Calculated properties

Crystal	Symmetry	Functional	Remark	Heat of formation [eV/atom]
Li4CuPBrCl	Imm2	r²SCAN	-	-1.12
Ba2SiF8	C2/m	r²SCAN	-	-3.87
Cs3Ag2Br	P4/mmm	SevenNet-l3i5 (machine-learned potential)	-	-0.55
In2Al5As4Sb3	R3m	LDA	-	-0.27
Ag2Au4In	Cm	r²SCAN	-	-0.12
HfCuGa	P-6m2	optB88-vdW	-	-0.38
SnSiSe4	I-4	rev-vdW-DF2	-	-0.33
Y4Hf3ZrSb4	C2/m	optB88-vdW	doubtful: it includes the strain energy of another functional's geometry	-0.74